Calculated properties

We ran r2SCAN on ScCu (space group Pnma) and found that its elastic constant (C11) is 114 GPa, its elastic constant (C12) is 71.7 GPa, its elastic constant (C13) is 71.1 GPa, its elastic constant (C22) is 148 GPa, its elastic constant (C23) is 74.0 GPa and its elastic constant (C33) is 119 GPa. We ran r2SCAN+U on TaWO5 (space group C2/c) and found that its elastic constant (C46) is 4.7 GPa. When BaSr2RuO6 (space group P21/c) is calculated with r2SCAN, the elastic constant (C11) is 149 GPa, the elastic constant (C12) is 88.9 GPa, the elastic constant (C13) is 74.9 GPa, the elastic constant (C22) is 163 GPa, the elastic constant (C23) is 48.8 GPa and the elastic constant (C33) is 138 GPa. When C8H6BrNS2 (space group P2_1) is calculated with r2SCAN+rVV10, the elastic constant (C44) is 1.8 GPa, the elastic constant (C55) is 7.8 GPa, the elastic constant (C66) is 6.1 GPa, the elastic constant (C15) is -2.4 GPa, the elastic constant (C25) is 2.0 GPa and the elastic constant (C35) is 1.1 GPa. When TmIrGe (space group Pnma) is calculated with r2SCAN, the elastic constant (C44) is 90.7 GPa, the elastic constant (C55) is 79.3 GPa and the elastic constant (C66) is 78.6 GPa. We ran r2SCAN on Cl2Eu2O3Si (space group I4/m) and found that its elastic constant (C16) is -5.0 GPa. We ran r2SCAN on Mo3W (space group Cmmm) and found that its elastic constant (C11) is 509 GPa, its elastic constant (C12) is 172 GPa, its elastic constant (C13) is 172 GPa, its elastic constant (C22) is 459 GPa, its elastic constant (C23) is 223 GPa and its elastic constant (C33) is 456 GPa. We ran r2SCAN on CaN4Zr3 (space group P6_3/mmc) and found that its elastic constant (C11) is 419 GPa, its elastic constant (C12) is 115 GPa, its elastic constant (C13) is 106 GPa, its elastic constant (C33) is 410 GPa and its elastic constant (C44) is 128 GPa. We ran r2SCAN on Mg5In3 (space group Fmmm) and found that its elastic constant (C44) is 18.4 GPa, its elastic constant (C55) is 26.3 GPa and its elastic constant (C66) is 16.0 GPa. When Co3Nb2Zn (space group P6_3/mmc) is calculated with r2SCAN, the elastic constant (C11) is 316 GPa, the elastic constant (C12) is 143 GPa, the elastic constant (C13) is 110 GPa, the elastic constant (C33) is 290 GPa and the elastic constant (C44) is 43.3 GPa. We ran r2SCAN on BaO11Ti5 (space group P2_1/c) and found that its elastic constant (C46) is -6.4 GPa. We ran r2SCAN on V4Ru5Ga (space group P4/mmm) and found that its elastic constant (C11) is 384 GPa, its elastic constant (C12) is 183 GPa, its elastic constant (C13) is 186 GPa, its elastic constant (C33) is 380 GPa, its elastic constant (C44) is 112 GPa and its elastic constant (C66) is 120 GPa. When Al2O3 (space group C2/m) is calculated with r2SCAN, the elastic constant (C46) is -24.5 GPa. We ran r2SCAN on CoMnTaTi (space group P4mm) and found that its elastic constant (C11) is 367 GPa, its elastic constant (C12) is 123 GPa, its elastic constant (C13) is 128 GPa, its elastic constant (C33) is 344 GPa, its elastic constant (C44) is 79.9 GPa and its elastic constant (C66) is 81.4 GPa. We ran r2SCAN+U+rVV10 on Al2Br2Cl6Mn (space group C2/m) and found that its elastic constant (C44) is 2.2 GPa, its elastic constant (C55) is 5.2 GPa, its elastic constant (C66) is 5.5 GPa, its elastic constant (C15) is -2.6 GPa, its elastic constant (C25) is 0.0 GPa and its elastic constant (C35) is -0.1 GPa. We ran r2SCAN on Bi2CuO12Se4 (space group P2_1/c) and found that its elastic constant (C44) is 36.8 GPa, its elastic constant (C55) is 20.3 GPa, its elastic constant (C66) is 17.8 GPa, its elastic constant (C15) is -13.8 GPa, its elastic constant (C25) is 1.8 GPa and its elastic constant (C35) is 3.3 GPa. We ran r2SCAN on GeZr (space group Pnma) and found that its elastic constant (C11) is 214 GPa, its elastic constant (C12) is 104 GPa, its elastic constant (C13) is 71.9 GPa, its elastic constant (C22) is 210 GPa, its elastic constant (C23) is 72.8 GPa and its elastic constant (C33) is 269 GPa. When Al4CoFe2 (space group I4/mmm) is calculated with r2SCAN, the elastic constant (C11) is 160 GPa, the elastic constant (C12) is 87.1 GPa, the elastic constant (C13) is 73.9 GPa, the elastic constant (C33) is 239 GPa, the elastic constant (C44) is 101 GPa and the elastic constant (C66) is 125 GPa. We ran r2SCAN+rVV10 on Ca2CeP4Th (space group P2/m) and found that its elastic constant (C44) is 59.1 GPa, its elastic constant (C55) is 53.5 GPa, its elastic constant (C66) is 42.7 GPa, its elastic constant (C15) is -15.7 GPa, its elastic constant (C25) is 13.0 GPa and its elastic constant (C35) is -5.0 GPa. When B2CeClO4 (space group P-1) is calculated with r2SCAN+U, the elastic constant (C11) is 232 GPa, the elastic constant (C12) is 62.2 GPa, the elastic constant (C13) is 24.5 GPa, the elastic constant (C22) is 188 GPa, the elastic constant (C23) is 32.1 GPa and the elastic constant (C33) is 110 GPa. When Ir3Ni3Ta2 (space group Pmmm) is calculated with r2SCAN, the elastic constant (C44) is 180 GPa, the elastic constant (C55) is 177 GPa and the elastic constant (C66) is 175 GPa. When WC-type NNb is calculated with r2SCAN, the elastic constant (C11) is 601 GPa, the elastic constant (C12) is 217 GPa, the elastic constant (C13) is 138 GPa, the elastic constant (C33) is 810 GPa and the elastic constant (C44) is 226 GPa. We ran r2SCAN on FeMoTa6 (space group I4/mmm) and found that its elastic constant (C11) is 319 GPa, its elastic constant (C12) is 159 GPa, its elastic constant (C13) is 157 GPa, its elastic constant (C33) is 285 GPa, its elastic constant (C44) is 90.4 GPa and its elastic constant (C66) is 81.5 GPa. When SiY2Zn3 (space group Pmc2_1) is calculated with r2SCAN, the elastic constant (C11) is 170 GPa, the elastic constant (C12) is 49.7 GPa, the elastic constant (C13) is 54.2 GPa, the elastic constant (C22) is 167 GPa, the elastic constant (C23) is 51.8 GPa and the elastic constant (C33) is 110 GPa.